First-principles data

We ran PET-OMAD-S (machine-learned potential) on orthorhombic IrPd (Pmmm) (3 + 3 superlattice) and found that its K_0 is 263 GPa. When orthorhombic CrNi3 (Pmmn) is calculated with MACE-MPA-0 (machine-learned potential) (remark: not the ground state), the mean atomic volume is 11.1 Å3/atom. When monoclinic InGaAlAs3 (Pc) (2 + 2 superlattice) is calculated with revPBE, the calculated band-gap energy is 0.60 eV. We ran DFT (LDA) on trigonal WMoS2Te2 (P3m1) and found that its mean atomic volume is 20.0 Å3/atom. When orthorhombic FePt2Ni (Pmmm) is calculated with PET-OMat-S (machine-learned potential), the K_0 is 192 GPa. When a two-dimensional crystal of MoSeTe is calculated with revTPSS (remark: doubtful: it includes the strain energy of another functional's geometry), the heat of formation is -0.48 eV per atom. We ran RPBE on a sheet of WS2 (two layers, turned 180°, S over W) and found that its electron affinity is 3.75 eV. When ferroelectric lithium niobate (R3c) is calculated with DFT-r2SCAN (remark: doubtful), the harmonic average of the effective mass of holes over crystal directions is 1.931 m₀. We ran optB88-vdW on Y3AlC (Pm-3m) and found that its mean atomic volume is 23.2 Å3/atom. When trigonal Hg4TeSSe2 (P3m1) (1 + 1 superlattice) is calculated with PET-OMAD-S (machine-learned potential), the arithmetic mean of the Voigt and Reuss shear moduli is 12.51 GPa, the Hill-averaged Young's modulus is 34.51 GPa, the c11 is 62.72 GPa, the c12 is 41.51 GPa, the c13 is 35.45 GPa and the c33 is 80.07 GPa. We ran PBE+D3(BJ) on a two-dimensional crystal of indium monosulfide (two layers, parallel, S over In) and found that its bilayer E_bind per unit area is 0.286 J m-2. When trigonal TaNb5C3N3 (P31m) (1 + 1 superlattice) is calculated with DFT-PBEsol, the mean atomic volume is 10.7 Å3/atom. Measurements on Fe0.5Ni0.5 (alloy, Fm-3m) find an ordered moment of 2.54 μB (single crystal, for Fe, 300 K, disordered, neutron scattering). We ran LDA (VWN) on L10 NiFe and found that its DOS within ~0.4 eV of E_F is 0.886 states/eV per atom, its spin polarization ratio near the Fermi energy is -32.51 % and its max. atomic spin moment m_s is 2.578 μB. We ran DFT-PBE on orthorhombic CrMo (Cmme) (2 + 2 superlattice) and found that its DOS within ~0.4 eV of E_F is 0.819 states/eV per atom. We ran DFT-PBEsol on CaLa (P4/mmm) (1 + 1 superlattice) and found that its calculated band-gap energy is 0.00 eV. In experiments on MoO3 (molybdite, Pnma), the density is 4.72 g/cm³ (calculated from X-ray cell). We ran DFT-r2SCAN on tetragonal molybdenum trioxide (P4/nmm) and found that its mass per unit volume is 4.204 g/cm³, its nearest-neighbor distance averaged over all atoms is 1.794 Å, its unit-cell edge length a is 5.250 Å, its c-axis lattice parameter is 4.126 Å and its Mo–neighbour distance averaged over the 5 closest atoms is 1.852 Å. We ran DFT-PBEsol on tetragonal ScGaAlN3 (I4mm) and found that its mean atomic volume is 9.8 Å3/atom. When monoclinic HfTiGe2Si2 (P2) (2 + 2 superlattice) is calculated with WC (remark: doubtful: it includes the strain energy of another functional's geometry), the heat of formation is -0.53 eV per atom. We ran PET-OMat-S (machine-learned potential) on trigonal YCuZnP2 (P3m1) and found that its mean atomic volume is 17.9 Å3/atom. When orthorhombic TiWAl2Co2 (Imm2) (1 + 1 superlattice) is calculated with DFT-r2SCAN, the DOS within ~0.4 eV of E_F is 1.076 states/eV per atom. We ran BLYP+D3(BJ) on a two-dimensional crystal of In2SeS (two layers, parallel, S over Se) and found that its bilayer E_bind per unit area is 0.356 J m-2. We ran PET-OMat-S (machine-learned potential) on In2Al4As4BiP (P3m1) (1 + 1 superlattice) and found that its c44 is 23.99 GPa, its Hill-averaged Poisson ratio is 0.292, its speed of sound (longitudinal, polycrystalline) is 4.449 km/s, its transverse acoustic velocity v_T in polycrystalline form is 2.410 km/s and its Θ_D (elastic) is 269.6 K. When tetragonal CsNaAu2 (P4/mmm) is calculated with DFT-PBEsol, the mean atomic volume is 26.9 Å3/atom. When Nb2TiMoN4 (P-3m1) (2 + 2 superlattice) is calculated with MACE-MPA-0 (machine-learned potential), the mean atomic volume is 10.4 Å3/atom.